At the DFT (r2SCAN) level, an O atom (bonded to 3 Ga; 3.45 Å from the defect) at an O vacancy holding one H (charge +1; as H on metal; the missing O was bonded to 3 Ga; nearest metals Ga at 1.9 Å, Ga at 2.2 Å, Ga at 2.3 Å, Ga at 3.3 Å and Ga at 3.7 Å) in am-Ga2O3 (remark: such values missed their lab check; a learned potential made the glass) shows a C_Q(¹⁷O) of 6.44 MHz and an asymmetry ηQ of the quadrupole coupling tensor of 0.14.